First-principles data

Compound & Space group & System & Method & Remark & log10 of the helium solubility (atoms per host atom) at 100 °C & log10 of the helium solubility (atoms per host atom) at 400 °C & log10 of the helium solubility (atoms per host atom) at 800 °C \\
\hline
HfN & Fm-3m & interstitial He, under 1 bar of He, if no compound forms & r2SCAN+rVV10 on rescaled r2SCAN geometries & not checked against measurements & -66.2 & -39.6 & -27.3 \\
Mo3Al & Pm-3n & interstitial He, under 1 bar of He, if no compound forms & PBEsol on rescaled r2SCAN geometries & not checked against measurements & -72.1 & -42.7 & -29.0 \\